At the r2SCAN+rVV10 level, LaBi2ScO6 (lanthanum bismuth scandium oxide) (space group I4mm) shows a formation energy per atom of -2.53 eV atom⁻¹.
According to G₀W₀@HSE06, Cd4ZnS5 (space group R3m) has a min. Eg^dir (G0W0, HSE06 start) of 2.70 eV and a minimum direct gap minus fundamental gap (G0W0 on HSE06) of 0.00 eV.
At the r2SCAN+rVV10 level, Ti3Cu3Sb4 (titanium copper antimonide) (space group P2_1/c) shows a volumetric mass density of 7.32 g/cm^3, a decomposition energy ΔEd (compound minus competing phases) of 41 meV per atom, a cohesive energy per atom of 4.16 eV atom⁻¹ and a D(EF) of 0.47 per eV per atom.
According to r2SCAN+rVV10, Y2ZrGeSe6 (space group Fdd2) (non-spin-polarized) has a formation energy per atom of -1.55 eV atom⁻¹.
At the r2SCAN+U level, Cu2Co3O4 (copper cobalt oxide) (space group Pca2_1) shows a mean atomic volume of 12.0 Å^3/atom.
According to r2SCAN+rVV10, Y2TaTe5 (yttrium tantalum telluride) (space group P-1) has a mean atomic volume of 32.0 Å^3/atom.
At the DFT (r2SCAN) level, Ag2Zn2O5 (silver zinc oxide) (space group P2/c) shows a mean atomic volume of 12.1 Å^3/atom.
At the r2SCAN+U level, Na2V6O15 (sodium vanadium oxide) (space group P2_1/m) shows a net magnetization of 0.03 Bohr magnetons per atom.
At the r2SCAN+rVV10 level, the (001) surface plane of Tl2Cd3Te4 (thallium cadmium telluride) (space group Ibam) shows a surface energy γ of 0.25 J m-2.
At the r2SCAN+rVV10 level, TiTe5 (titanium telluride) (space group Cmcm) (non-spin-polarized) shows a mean atomic volume of 32.0 Å^3/atom.
According to PBEsol+DMFT at 600 K, Y3NiBS7 (space group P6_3) (double counting: following, bands: pbesol, kelvin: 600) has a share of the density of states projected onto magnetic ions at the poorer edge of that gap of 28 %.
At the DFT (r2SCAN) level, intermetallic VCr3Al2 (space group P4mm) shows a volumetric mass density of 5.29 g/cm^3, a decomposition energy ΔEd (compound minus competing phases) of 20 meV per atom, a cohesive energy per atom of 3.89 eV atom⁻¹ and a D(EF) of 0.46 per eV per atom.
According to r2SCAN+U, Ru2VO4F2 (space group Cmmm) (remark: the magnetic order is undecided) has a net magnetization of 0.00 Bohr magnetons per atom.
At the r2SCAN+U level, MnV3O6 (manganese vanadium oxide) (space group P1) shows a mean atomic volume of 10.3 Å^3/atom.
According to r2SCAN+rVV10, Bi3O2SeSCl (space group I4mm) has a volumetric mass density of 7.82 g/cm^3, a decomposition energy ΔEd (compound minus competing phases) of 13 meV per atom and a cohesive energy per atom of 3.59 eV atom⁻¹.
According to r2SCAN+rVV10, ScNbF7 (space group Imma) has a maximum local magnetic moment of 0.43 μ_B, a saturation magnetization of 0.00 T and an energy gain of the FM state over the most stable alternative spin configuration of -1 meV per magnetic atom.
According to DFT (r2SCAN), PtHg (space group C2/m) has a bulk modulus of 114 GPa.
At the r2SCAN+rVV10 level, BePtSe3 (beryllium platinum selenide) (space group C2/m) shows a formation energy per atom of -0.48 eV atom⁻¹.
At the r2SCAN+U level, Cs23Ti12O35 (cesium titanium oxide) (space group Cm) shows a bulk modulus of 28 GPa.
At the r2SCAN+U level, YMnInO5 (yttrium manganese indium oxide) (space group C2/m) shows a volumetric mass density of 5.68 g/cm^3 and a decomposition energy ΔEd (compound minus competing phases) of 67 meV per atom.
At the r2SCAN+rVV10 level, CrRhS3 (chromium rhodium sulfide) (space group R-3) shows a maximum local magnetic moment of 2.63 μ_B, a saturation magnetization of 0.00 T and an energy gain of the FM state over the most stable alternative spin configuration of -31.1 meV per magnetic atom.
According to r2SCAN+U, NaFe4In2SbO12 (space group Pmma) has a stabilisation energy of spiral magnetic order with respect to the lowest-energy collinear order of 8.4 meV per magnetic atom, a spin-spiral twist rate q of 226 ° per nm, a pitch length of the magnetic spiral of 16 angstrom and an angular deviation δθ from collinearity for the nearest twisted spin pair in the magnetic spiral of 77 degrees.
According to DFT (r2SCAN), Sc2CrN3 (scandium chromium nitride) (space group P-3m1) has a net magnetization of 0.00 Bohr magnetons per atom.
According to DFT (r2SCAN), CaNF (space group C2/m) has a calculated electronic band gap of 0.95 eV.
At the DFT (r2SCAN) level, Ru15O32 (space group Fmmm) shows a mean atomic volume of 10.7 Å^3/atom.
According to DFT (r2SCAN), WNF (space group P-62m) has a mean atomic volume of 13.3 Å^3/atom.
At the r2SCAN+DMFT at 600 K with a fixed double counting, paramagnetic level, VRu3Ge2 (space group P4/nmm) (double counting: fixed, bands: r2scan, kelvin: 600) shows a DMFT spectral gap in the paramagnetic state of 0.0 eV, a DMFT long-time local moment along one axis in the paramagnetic state, maximum over sites of 0.68 μ_B and a largest instantaneous local magnetic moment along one axis from DMFT of 1.85 μ_B.
According to DFT (r2SCAN), Au2ScRuO6 (space group P-1) has a mean atomic volume of 13.3 Å^3/atom.
At the r2SCAN+rVV10 level, Li5SbTe (space group I4_1md) shows a net magnetization of 0.00 Bohr magnetons per atom.
At the DFT (r2SCAN) level, Ba2MoN2 (space group P4/nmm) shows a mean atomic volume of 28.3 Å^3/atom.
According to r2SCAN+rVV10, Y2ZrS5 (yttrium zirconium sulfide) (space group Pnma) has a shear modulus G of 50 GPa and a tensile modulus of 127 GPa.
At the r2SCAN+U level, MgMnScO4 (magnesium manganese scandium oxide) (space group C2/c) shows a net magnetization of 0.00 Bohr magnetons per atom.